Simulation summary

- Bi2Sb2Se3Te3 (Pm), sheet, 1 layer: HSEsol calculated electronic band gap 1.3 eV
- MgZn4SeTe4 (Imm2): PBE frequency of the lowest Γ-point optical mode (negative values denote imaginary frequencies) 35.31 1/cm
- tetragonal HfZrN2 (P4/mmm), (110) surface plane, 6.8-Å-thick slab: PBE density of states within about 0.2 eV of the Fermi energy 0.370 states/eV per atom
- trigonal Cu2InAlO4 (P-3m1), substitutional Cd impurity at the Cu site (Cd_Cu), 1 out of 8: PBE+U calculated HOMO-LUMO energy gap ΔEHL 0.000 eV